DFT results

compound  space group  system  method  remark  result
Rh  Fm-3m  randomly placed Ta atoms on Rh sites, N<sub>defects</sub>/N<sub>sites</sub> = 2.9/100, static ions, directional average  LDA + Kubo-Greenwood on PBEsol geometries  -  ρ<sub>0</sub> 7.7 uOhm cm; ratio of residual resistivity ρ<sub>0</sub> to defect content 2.7 μΩ cm per % of sites
RuAl  Pm-3m  randomly placed Ge atoms on Al sites, 11.8 defects per 100 lattice sites, i.e. 24% of the Al sublattice, static lattice, directionally averaged  r²SCAN + Kubo-Greenwood on PBEsol geometries  -  ρ<sub>0</sub> 4.4 uOhm cm; ratio of residual resistivity ρ<sub>0</sub> to defect content 0.37 μΩ cm per % of sites
amorphous Ru30W45C25  -  melt-quenched, atoms at rest  r²SCAN + Kubo-Greenwood on PBEsol geometries  this method missed its lab check on glasses; a learned potential made the glass  ρ<sub>res</sub> 158 uOhm cm
RhAl  Pm-3m  randomly placed Si atoms on Al sites, 6.1 per 100 lattice sites, or 12% of the Al sites, atoms at rest, averaged over directions  LDA + Kubo-Greenwood on PBEsol geometries  the extrapolation to zero broadening is over 20% unsure  ρ<sub>0</sub> 9.6 uOhm cm; ratio of residual resistivity ρ<sub>0</sub> to defect content 1.6 μΩ cm per % of sites
Mo  Im-3m  randomly placed Sn atoms on Mo sites, N<sub>defects</sub>/N<sub>sites</sub> = 3.0/100, static ions, directional average  PBEsol + Kubo-Greenwood  -  ρ<sub>0</sub> 22.3 uOhm cm; ratio of residual resistivity ρ<sub>0</sub> to defect content 7.4 μΩ cm per % of sites
Co2Si  Pnma  antisite disorder, long-range order parameter 0.91, where 1 is ordered and 0 random, begun with parallel moments, atoms at rest, averaged over directions, two spin channels in parallel  LDA + Kubo-Greenwood on PBEsol geometries  not checked against measurements; may be somewhat high, as the method gives the perfect crystal a resistivity too; spin mixing could raise it; unreliable and perhaps mostly an artifact, as the method gives even the perfect crystal a sizable resistivity; the host has few or slow carriers, so it may be off severalfold; any ferromagnetism of this host is weak, and may not be real  ρ<sub>0</sub> 133 uOhm cm
W  Im-3m  randomly placed Sn atoms on W sites, N<sub>defects</sub>/N<sub>sites</sub> = 3.0/100, static ions, directional average  PBEsol + Kubo-Greenwood  spin-orbit coupling, which is left out, would probably raise it  ρ<sub>0</sub> 26.5 uOhm cm; ratio of residual resistivity ρ<sub>0</sub> to defect content 8.8 μΩ cm per % of sites
LaSi<sub>2</sub>  I4<sub>1</sub>/amd  randomly placed Si atoms on La sites, 6.2 defects per 100 lattice sites, i.e. 19% of the La sublattice, static lattice, directionally averaged  LDA + Kubo-Greenwood on PBEsol geometries  many defects may have changed form on relaxing; not fully relaxed  ρ<sub>0</sub> 63.4 uOhm cm; ratio of residual resistivity ρ<sub>0</sub> to defect content 10 μΩ cm per % of sites
Cu  Fm-3m  randomly placed Hf atoms on Cu sites, N<sub>defects</sub>/N<sub>sites</sub> = 2.9/100, static ions, directional average  r²SCAN + Kubo-Greenwood on PBEsol geometries  -  ρ<sub>0</sub> 25.1 uOhm cm; ratio of residual resistivity ρ<sub>0</sub> to defect content 8.7 μΩ cm per % of sites
Al  Fm-3m  randomly placed Co atoms on Al sites, 12.0 defects per 100 lattice sites, initialized ferromagnetically, no phonons, orientationally averaged, Mott two-current model without spin mixing  PBEsol + Kubo-Greenwood  spin mixing could raise it  ρ<sub>0</sub> 42.0 uOhm cm; ratio of residual resistivity ρ<sub>0</sub> to defect content 3.5 μΩ cm per % of sites
Ni<sub>3</sub>Al  Pm-3m  antisite disorder, LRO parameter S = 0.74 (S = 1 ordered, S = 0 random), ferromagnetic starting moments, static lattice, direction-averaged, two-current model with spin channels in parallel  LDA + Kubo-Greenwood on PBEsol geometries  not checked against measurements; spin mixing could raise it; spin-orbit coupling, which is left out, would probably raise it; functionals differ widely on it; any ferromagnetism of this host is weak, and may not be real  ρ<sub>0</sub> 76.2 uOhm cm
amorphous Ru30W45N25  -  melt-quenched, atoms at rest  r²SCAN + Kubo-Greenwood on PBEsol geometries  this method missed its lab check on glasses; a learned potential made the glass  ρ<sub>res</sub> 177 uOhm cm